{"formula": "a-TiO2 with a surface OH coverage of 4.1 per nm²", "case": "H2O adsorbed on a full inhibitor layer of acetylacetone (enol) (bound by Hacac + OH* → C5H7O2* + H2O; 2.0 per nm²), 1.46 nm² supercell", "xc": "r2SCAN+rVV10", "remark": "this method missed its lab check on layers' densities and losses; one patch of a glass that a learned potential made", "energy of molecular adsorption, with negative values meaning bound [eV]": -0.69}
{"formula": "amorphous WO3 with 4.1 × 10¹⁴ OH/cm² (model of W native oxide)", "case": "HfCl4 adsorbed on a full inhibitor layer of bis(dimethylamino)dimethylsilane (bound by SiMe2(NMe2)2 + 2 H* → SiC4H13N* + C2H7N; 2.0 per nm²), less one molecule per cell,, 1.46 nm² supercell", "xc": "optB88-vdW//r2SCAN+rVV10", "remark": "not checked against measurements; one patch of a glass that a learned potential made", "energy of molecular adsorption, with negative values meaning bound [eV]": -2.02}
{"formula": "bare W(110)", "case": "HfI4 adsorbed on a full inhibitor layer of bis(dimethylamino)dimethylsilane (bound by SiMe2(NMe2)2 → SiC4H12N* + C2H6N*; 1.3 per nm²), less one molecule per cell,, 1.48 nm² cell", "xc": "rev-vdW-DF2//r2SCAN+rVV10", "remark": "not checked against measurements", "energy of molecular adsorption, with negative values meaning bound [eV]": -3.99}
{"formula": "bare Mo(110) surface", "case": "bis(diethylamino)silane adsorbed, 1.12 nm² supercell", "xc": "rev-vdW-DF2//r2SCAN+rVV10", "remark": "this method missed its lab check on desorption; crowded by its periodic images", "energy of molecular adsorption, with negative values meaning bound [eV]": -3.24}
{"formula": "amorphous Si3N4 with 4.3 NH2 and 4.3 NH per 100 Å² of surface", "case": "MoO2Cl2 adsorbed on a full inhibitor layer of dichlorodimethylsilane (bound by SiMe2Cl2 + H* → SiC2H6Cl* + HCl; 2.6 per nm²), 1.16 nm² supercell", "xc": "HSE06-D3(BJ)//r2SCAN+rVV10", "remark": "not checked against measurements; one patch of a glass that a learned potential made; the slab has a lower form", "energy of molecular adsorption, with negative values meaning bound [eV]": -0.98}
{"formula": "a-Al2O3 with a surface OH coverage of 7.2 per nm²", "case": "MoOCl4 adsorbed, 1.11 nm² supercell", "xc": "optB88-vdW//r2SCAN+rVV10", "remark": "not checked against measurements; includes a surface proton's move; one patch of a glass that a learned potential made; the slab has a lower form", "energy of molecular adsorption, with negative values meaning bound [eV]": -1.55}
{"formula": "bare Ru(0001) surface", "case": "tricarbonyl(1,3-cyclohexadiene)ruthenium adsorbed on a full inhibitor layer of bis(dimethylamino)dimethylsilane (bound by SiMe2(NMe2)2 → SiC6H17N2* + ½ H2; 1.9 per nm²), 1.57 nm² supercell", "xc": "r2SCAN+rVV10", "remark": "not checked against measurements; it binds more strongly between the inhibitors", "energy of molecular adsorption, with negative values meaning bound [eV]": -0.59}
{"formula": "bare Cu(111) surface", "case": "MoCl5 adsorbed on a full inhibitor layer of butylphosphonic acid (bound by BuPO3H2 → PC4H10O3* + ½ H2; 5.4 per nm²), 1.48 nm² supercell", "xc": "r2SCAN+rVV10", "remark": "not checked against measurements; the adsorbed precursor is ionized, so this holds only at about one per cell", "energy of molecular adsorption, with negative values meaning bound [eV]": -1.04}
{"formula": "hydroxylated m-ZrO2(-111) with 4.5 bridging OH/nm²", "case": "MoO2Cl2 adsorbed on a full inhibitor layer of aniline (bound by aniline + OH* → C6H6N* + H2O; 2.3 per nm²), less one molecule per cell,, 1.33 nm² supercell", "xc": "HSE06-D3(BJ)//r2SCAN+rVV10", "remark": "not checked against measurements; includes a rearrangement of the surface", "energy of molecular adsorption, with negative values meaning bound [eV]": -2.31}
{"formula": "methylated amorphous SiO2 (a model of SiOCH), with 2.8 Si-CH3 and 1.4 OH per nm²", "case": "Si2Cl6 adsorbed on a full inhibitor layer of (dimethylamino)trimethylsilane (bound by SiMe3(NMe2) + H* → SiC3H9* + C2H7N; 0.7 per nm²), 1.45 nm² cell", "xc": "HSE06-D3(BJ)//r2SCAN+rVV10", "remark": "not checked against measurements; one patch of a glass that a learned potential made; the slab may have a lower form", "energy of molecular adsorption, with negative values meaning bound [eV]": -0.68}
{"formula": "hydrogen-terminated 4H-SiC(0001) surface with one H bonded to each topmost Si", "case": "(dimethylamino)trimethylsilane adsorbed, 0.98 nm² supercell", "xc": "r2SCAN+rVV10", "remark": "not checked against measurements; on the hexagonally stacked one of this polytype's two terraces", "energy of molecular adsorption, with negative values meaning bound [eV]": -0.41}
{"formula": "amorphous Ta2O5 with 4.7 OH per nm²", "case": "Mo(C6H6)2 adsorbed, 1.27 nm² cell", "xc": "optB88-vdW//r2SCAN+rVV10", "remark": "not checked against measurements; a structure isn't fully relaxed; one patch of a glass that a learned potential made; the slab has a lower form", "energy of molecular adsorption, with negative values meaning bound [eV]": -1.30}